DFT results

With HSE06 hybrid DFT, we obtain for orthorhombic Bi6FeTi4O18 in Fmm2 a computed direct band gap of 1.18 eV.
Calculations on monoclinic HgIBr3 in C2/m with r²SCAN+rVV10 yield a DOS(E_F) of 0.11 per eV per atom.
With r2SCAN meta-GGA, we obtain for In3Ga3Sn in P63/m an interband part of Im ε(ω) at a photon energy of 3 eV of 4.5 and an interband part of Im ε(ω) at a photon energy of 5 eV of 1.3.
With r²SCAN+rVV10, we obtain for Ra3MnPaS6 in R-3c a V_zz(Ra) of 13.0 ×10²¹ V/m², a Ra-site field-gradient asymmetry parameter of 0.02, a V_zz(Mn) of -0.80 ×10²¹ V/m², a Mn-site field-gradient asymmetry parameter of 0.00, a modulus of the manganese nuclear quadrupole coupling e²Qq/h of 6.42 MHz and a highest Mn NQR frequency of 1.93 MHz.
With r2SCAN meta-GGA, we obtain for tetragonal SrPdAuGa2 in P4/nmm a wavelength of the dip in reflectivity of 690 nm and a reflectivity at the bottom of the spectral dip of 70 %.
Calculations on ScMo2Fe9 in R-3m with r2SCAN meta-GGA yield a mean net atomic charge of Sc from Bader analysis of 1.61 e, a mean net atomic charge of Mo from Bader analysis of 0.31 e and a mean net atomic charge of Fe from Bader analysis of -0.25 e.
With r2SCAN meta-GGA, we obtain for Cm2Ti2O5S2 in I4/mmm an abs(m_s) on Cm (SOC) of 6.33 μ_B.
With r²SCAN+rVV10, we obtain for rhombohedral B2O3 in R-3c an electron band mass of 0.71 m0.
With r2SCAN meta-GGA, we obtain for monoclinic Y4CTe2S in P2/m a nearest-neighbour Y–C distance of 2.52 Å, a nearest-neighbour Y–S distance of 2.76 Å and a nearest-neighbour Y–Te distance of 3.02 Å.
With r2SCAN meta-GGA, we obtain for monoclinic Mg5Ag5Ga2 in C2/m a mean net atomic charge of Mg from Bader analysis of 1.54 e, a mean net atomic charge of Ag from Bader analysis of -1.26 e and a mean net atomic charge of Ga from Bader analysis of -0.71 e.
With r2SCAN meta-GGA, we obtain for hexagonal HfCo5 in P6/mmm a CIELAB lightness L* of 81, a colour parameter a* of 1, a CIELAB yellow-blue coordinate b* of -1 and a CIE 1976 a,b chroma of 1.
Calculations on HfMnRuAl in F-43m with r2SCAN meta-GGA yield a μ_0M_s of 0.71 T and a P(E_F) of -3 %.
With r2SCAN meta-GGA, we obtain for orthorhombic Mg2NiRuSb2 in Ibam a n(Sb 5p) per atom summed over filled states of 4.0 and a DOS-weighted average of E − E_F over occupied Sb 5p states of -3.78 eV.
Calculations on K3TlSc2O6 in C2/m with r2SCAN meta-GGA yield a V_zz(Tl) of 13.9 ×10²¹ V/m², a Tl-site field-gradient asymmetry parameter of 0.05, a V_zz(Sc) of 2.11 ×10²¹ V/m², a Sc-site field-gradient asymmetry parameter of 0.01, a modulus of the scandium nuclear quadrupole coupling e²Qq/h of 11.2 MHz and a highest Sc NQR frequency of 2.40 MHz.
With r2SCAN meta-GGA, we obtain for cubic Y3Rh4Ge13 in Pm-3n a nearest-neighbour Rh–Ge distance of 2.48 Å, a nearest-neighbour Ge–Ge distance of 2.62 Å and a nearest-neighbour Y–Ge distance of 3.12 Å.
With r2SCAN meta-GGA, we obtain for rhombohedral Sc3Co7Zn2 in R-3m an ω_p of 3.30 eV, an rms Fermi velocity ⟨v_F²⟩^(1/2) of 2.99 ×10⁵ m/s, a resistivity–mean free path product (ρλ) of 16.1 ×10⁻¹⁶ Ω m², a lowest Drude plasma frequency of 3.09 eV, a largest principal plasma frequency of 3.68 eV and a resistivity–mean free path product along the best axis of 15.9 ×10⁻¹⁶ Ω m².
Calculations on monoclinic Fr3RhO3 in P21/m with r²SCAN+rVV10 yield a nearest-neighbour Rh–O distance of 1.83 Å and a nearest-neighbour Fr–O distance of 3.02 Å.
With r2SCAN meta-GGA, we obtain for monoclinic CsLiOs2O8 in C2/m a m_e* (DOS) of 6.1 m0, an effective density of states in the conduction band at 300 K of 3.8e+20 cm⁻³, a CB1–CB2 separation within the CBM spin channel of 0.07 eV, a valence-band hole effective mass of 32 m0, a m_dh* of 13 m0 and a hole effective density of states (Nv) at 300 K of 1.2e+21 cm⁻³.
Calculations on tetragonal LiHfPd6 in P4/mmm with r2SCAN meta-GGA yield a Hf 5d projected DOS at the Fermi level (states/eV per Hf atom) of 0.76 and a Pd 4d projected DOS at the Fermi level (states/eV per Pd atom) of 0.74.
Calculations on tetragonal V3Ir2Pt in P4/mmm with r2SCAN meta-GGA yield a magnetic moment per atom of 0.00 Bohr magnetons per atom.
With r2SCAN meta-GGA, we obtain for rhombohedral Zr2CoAl3 in R-3m a volume dependence of the magnetic moment, ∂ln m/∂ln V of 1.39 and a modulus of hydrostatic compression of 125 GPa.
With r2SCAN meta-GGA, we obtain for tetragonal Ba3ZrRuO7 in I4mm a n(O 2p) per atom summed over filled states of 5.0 and a DOS-weighted average of E − E_F over occupied O 2p states of -3.62 eV.
Calculations on monoclinic Sr2AgWO6 in C2/m with r2SCAN meta-GGA yield a stiffness coefficient c46 of -2.5 GPa.
Calculations on MgNi2-type TaZn2 with r2SCAN meta-GGA yield an interband part of Im ε(ω) at a photon energy of 3 eV of 13 and an interband part of Im ε(ω) at a photon energy of 5 eV of 8.8.